Computed values

transition-state theory on r2SCAN+rVV10 run on amorphous SiO2 film surface with an areal OH density of 4.1/nm², reaction [C4H9O3P]H* + HfCp(NMe2)3 → [C4H9O3P]Hf(C5H5)(NMe2)2* + HNMe2 (HfCp(NMe2)3 = (cyclopentadienyl)tris(dimethylamido)hafnium) at a full inhibitor layer of butylphosphonic acid (bound by BuPO3H2 + OH* → PC4H10O3* + H2O; 3.4 per nm²), less one molecule per cell,, cell footprint 1.45 nm², gas pressure set to 10 Pa (remark: not checked against measurements; an upper limit; one patch of a glass that a learned potential made; the slab has a lower form; with estimated vibrations) finished: log10 of net reaction events per site per second at 150 °C, disregarding competing reactions = 4.1, log10 of net reaction events per site per second at 250 °C, disregarding competing reactions = 4.1, log10 of net reaction events per site per second at 350 °C, disregarding competing reactions = 4.0